First-principles data

Crystal & Symmetry & System & Theory & Result \\
\hline
CdIn₄Sb₄Se & R3m & - & hybrid DFT (HSE06) & calculated E_gap 0.3 eV \\
Be2NiMnAl2O8 & P21/m & - & r²SCAN+U & shear elastic modulus 140 GPa; Young's modulus 345 GPa \\
CsScTe4 & C2/m & - & r²SCAN+rVV10 & total magnetic moment per atom 0.0 μ_B/atom \\
CsTa(PO4)2 & P-3 & - & r²SCAN+rVV10 & E_f -2.7 eV atom⁻¹ \\
CuMg(OH)4 & P-1 & - & r²SCAN+U+rVV10 & shear elastic modulus 38 GPa; Young's modulus 94 GPa \\
Zr6Ru4In3 & I4/mmm & (001) surface & the study of adsorption in HSE06+D4 (starting from r²SCAN's structures) & ΔE_H* (HSE06+D4) -0.11 eV \\
TiTaMo & P3m1 & - & DFT (r2SCAN) & V/N 17 A^3/atom \\
Zr₃O₅(TeO₃) & P-1 & - & DFT (r2SCAN) & E_f -3.0 eV atom⁻¹ \\